Computed values

Calculations on In4GaP2As3 [C2] with r2SCAN yield a computed widest gap near the Fermi level of 0.586 eV and a computed gap between filled and empty levels of 0.586 eV.
Calculations on Zr3NO(0001) [R-3] (5.2 Å thick layer) with HSE06 yield a work function of 4.40 eV.
Calculations on Pt replacing Co (Pt_Co) in Y2Co2Zn [Immm] (on 1 of 12 sublattice sites) with PET-OMat-S (machine-learned potential) yield a substitution energy of -1.91 eV.
With MS1, we obtain for RbCeSe2(11-20) [R-3m] (4.3 Å thick layer) a surface energy of 0.43 J/m2.
With r2SCAN, we obtain for Fe2PtNi5 [R3m] an energy of formation of 0.01 eV/atom.
With PBEsol, we obtain for Li2SOH2 [Pmn21] a static permittivity of 7.6.
Calculations on Ge replacing Si (Ge_Si) in La3FeAl3Si2 [P31m] (on 1 of 6 sublattice sites) with LDA yield a substitution energy of -0.29 eV.
With LDA, we obtain for TiCu8(110) [I4/mmm] (10.9 Å thick layer) (remark: doubtful: it includes the strain energy of another functional's geometry) a surface energy of 1.76 J/m2.